- Ge1 Hf1 O8 Si1 Zr1 [I-4m2]: r²SCAN Debye characteristic temperature from elastic data 605.9 K
- Co3 Ga4 Ir1 [Pmmm]: PET-OMat-S (machine-learned potential) Debye characteristic temperature from elastic data 333.7 K
- Cu9 Ti1 [C2/m]: MACE-MPA-0 (machine-learned potential) Debye characteristic temperature from elastic data 337.5 K
- K1 O3 Zr1 [C2/m]: PBEsol Debye characteristic temperature from elastic data 443.1 K